Task: estimate the PBE+D3(BJ) result for orthorhombic AgAu₂ in Immm.
Answer: density of states N(E) averaged over approximately E_F ± 0.4 eV 0.264 states/eV per atom

Q: What does GGA-PBEsol give for the (010) facet of monoclinic K₂BiSbTe₄ in C2/m (6.7 Å thick)?
A: The mean nearest-neighbour (NN) spacing is 3.138 Å, the z_max − z_min of the slab's atomic positions is 5.133 Å and the shortest interatomic distance d_min is 2.925 Å.

Q: What does PET-OMAD-S (machine-learned potential) give for the (11-20) facet of trigonal Ge₅Si₂C in P3m1 (3.8 Å thick) (remark: doubtful: the cells may differ in a second way, such as a distortion that only some of them made, so their differences needn't come from the stated change)?
A: The specific surface energy is 0.62 J m⁻².

Task: estimate the r2SCAN meta-GGA result for the (100) surface of FeCoNi in I4mm (4.9 Å film).
Answer: workfunction 4.47 eV